Simulation summary

[r2SCAN meta-GGA] orthorhombic Li2Rb2SeS (Pmm2), 3 + 3 superlattice: electron band mass = 0.32 mₑ